Calculated properties

* rock-salt ScS, compare: structure: LDA against the same structure relaxed again LDA energy above the lower-energy polymorph in the trial report 19 meV per atom